ordered In0.25Ga0.5Al0.25As (Cm) by DFT-LDA => volume 24 Å³/atom
Na2CaMgAs2 (P-4m2) by N12 => volume 25 Å³/atom
CaLaPdAg (F-43m) by GGA-PBEsol => volume 24 Å³/atom
ordered Cd0.5Hg0.5Se (P3m1), 4 + 4 superlattice by Stillinger-Weber (force field) => volume 28 Å³/atom
AgZn2Al (I-4m2) by PET-OMat-S (machine-learned potential) => volume 16 Å³/atom
half-Heusler ZrRhBi by PET-OMat-S (machine-learned potential) => volume 22 Å³/atom
LuSbSe (I4/mmm) by mBEEF => volume 24 Å³/atom
ZnO2 (Pa-3) by PET-OMat-S (machine-learned potential) => volume 10 Å³/atom
WC-type hafnium monosulfide, -2.4% biaxial strain in the (11-20) plane by PET-MAD-S 1.6 (machine-learned potential) => volume 17 Å³/atom
ordered CdS0.75Te0.25 (Cm), -1.5% uniaxial strain along [100] by DFT-LDA => volume 26 Å³/atom
Mn2CoSn3 (Cmmm) by GGA-PBEsol => volume 17 Å³/atom
InGaAlN3 (P3m1), -1% biaxial strain in the (11-20) plane by SCAN+rVV10 => volume 12 Å³/atom
Sn2CrMoS8 (P3m1) by rVV10 (remark: not the ground state; doubtful: two programs disagree under rVV10) => volume 21 Å³/atom
WGe2 (tungsten digermanide) (I4/mmm), +1% uniaxial strain along [110] by r²SCAN => volume 15 Å³/atom
KNa2H2F (Amm2) by MS0 => volume 16 Å³/atom
ordered TiS1.75Te0.25 (R3m) by GGA-PBEsol => volume 19 Å³/atom